According to PBEsol, ZrTi₂VSi₄ (No. 47) has a density of states within about 0.4 eV of the Fermi energy of 0.617 states/eV per atom.
At the PET-MAD-S 1.6 (machine-learned potential) level, Mo₆AlIr (No. 200) (1 + 1 superlattice) shows an elastic Debye temperature θD of 437.8 K.
According to rev-vdW-DF2, an ultrathin sheet of VTe₂ (vanadium ditelluride) (two layers, turned 180°, Te over V) has a net magnetization of 0.31 Bohr magnetons per atom.
At the PBE level, TaNb₃Bi₂P₂ (No. 25) shows a density of states within about 0.4 eV of the Fermi energy of 0.449 states/eV per atom.
At the HSE06@PBE level, an ultrathin sheet of PbCl₂ (lead(II) chloride) (two layers, parallel, Cl over Pb) shows a calculated minimum direct band gap of 4.326 eV.
According to PBE+D3, an ultrathin sheet of InTe (indium monotelluride) (two layers, turned 180°, Te over In) has a calculated VBM–CBM gap of 0.97 eV.
According to HSEsol, a sheet of BiSbSe2Te (remark: doubtful) has an EA of 4.69 eV.
According to PET-OMat-S+D3(BJ) (machine-learned potential), AsSI (arsenic sulfoiodide) (No. 62) has a cell volume per atom of 26.7 Å³/atom.